| compound | space group | functional | magnetic moment per atom [μB/atom] |
|---|---|---|---|
| monoclinic TiClF<sub>3</sub> | No. 12 | r2SCAN+rVV10 | 0.00 |
| monoclinic HgGd<sub>2</sub>O<sub>4</sub> | No. 12 | r2SCAN | 0.00 |